1. Hf4NiSn (P4/mcc), Ge_Sn, 1 out of 4: PBEsol electronic DOS in a window of about ±0.4 eV centered on the Fermi energy 1.023 states/eV per atom
2. In4Ga3As4Sb3 (Cm), neutral In vacancy (next to 3 As and 1 Sb), 42-atom cell: r²SCAN mean radial shift ⟨Δr⟩ of the defect's first neighbours (negative if inward) -0.674 angstrom, maximum host-atom displacement Δr_max 2.444 angstrom
3. CaF2 (Fm-3m), (311) surface, 8.2 Å film: HSEsol E_vac − E_VBM 8.52 eV [measured: CaF2 (Fm-3m): ionisation energy 11.96 eV (printed as work function, counted from valence band top)]
4. Sr2Bi2O4BrCl (Pm): LAK (remark: doubtful: it includes the strain energy of another functional's geometry) ΔEf -2.24 eV atom⁻¹
5. Zr6Al2P (P-62m): PET-OMat-S (machine-learned potential) mean atomic volume 20.3 Å³ per atom
6. LaIrPdGa2(100) (P4/nmm), 4.3 Å thin film: MS0 (remark: doubtful: it includes the strain energy of another functional's geometry) γ_surf 1.12 J/m^2
7. tetragonal barium tungstate, Ce_W, 1 out of 4: HSE06 theoretical max. energy gap near EF 3.236 eV, theoretical energy gap between occupied and unoccupied states 1.486 eV, net magnetic moment of the simulation cell (spin only) 2 μB, maximum spin magnetic moment on a single atom 0.441 μB
8. RbKSb2S4 (C2): HSE06 a-axis length 8.978 angstrom, lattice parameter b 9.748 angstrom, c-axis length 6.895 angstrom, theoretical density 3.192 g cm⁻³, mean nearest-neighbour distance 2.649 angstrom, conventional unit cell angle β 121.2 °